Calculated properties

compound & symmetry & system & functional & remark & result \\
\hline
HfW(100) slab & Cmmm & film thickness 11.7 Å & PBEsol & doubtful: it includes the strain energy of another functional's geometry & surface energy per unit area 2.47 J/m² \\
SiGe3N4O2 & P1 & - & MACE-MPA-0+D3(BJ) (machine-learned potential) & - & bulk modulus B0 90 GPa \\
AuTlSe₂ & I4̄m2 & - & LDA & - & near-Fermi-level density of states (DOS, window half-width ≈ 0.2 eV) 0.757 states/eV per atom; average band velocity magnitude at EF 3.991 10⁵ m/s \\
TiSiC₂ & R3m & neutral V_{Ti} center, 28-site supercell & HSE03 & doubtful & calculated width of the largest electronic gap close to EF 0.486 eV \\
LiAuSn & - & (101̄0) thin film, approximately 8 Å thick, with Mg on the outermost Sn sites & PBEsol & - & near-Fermi-level density of states (DOS, window half-width ≈ 0.2 eV) 0.343 states/eV per atom \\
YAgTe2 & P-421m & (100) surface, 17.3 Å film & PBEsol & - & average nearest-neighbor distance 2.828 Å; film thickness (nucleus to nucleus) 17.33 Å; shortest interatomic distance 2.683 Å \\
CsSnIBr₂ perovskite & P4/mmm & - & PBEsol & - & V/N 41.3 Å^3/atom \\
CsCl-type IrAl(110) slab & - & film thickness 6.3 Å & PBE & - & near-Fermi-level density of states (DOS, window half-width ≈ 0.2 eV) 0.502 states/eV per atom \\